PET-OMat-S (machine-learned potential) gives Ta2Nb2V2C5N in Pm ((001)-plane biaxial strain: -2%) a volume of 11 Å³ per atom.